With r²SCAN+rVV10, we obtain for polar o-HfO2 with 6.25% of the cations replaced by La and 1.56% of the O sites left vacant as compensation ((111) film, +2% biaxial strain, one Hf30La2O63 SQS) a density ρ of 9.972 g/cm^3 and an effective phonon frequency of the polar modes of 268 cm-1.
Calculations on solid Zn(C11H25NPSe)2 (C11H25NPSe has SMILES CC(C)N=P([Se-])(C(C)(C)C)C(C)(C)C) (molecular crystal, space group P21) with rev-vdW-DF2 yield a density ρ of 1.420 g/cm^3, a cell edge length parallel to the unique axis of 11.837 Å and a frequency of the lowest optical mode at the Γ point of 15 cm-1.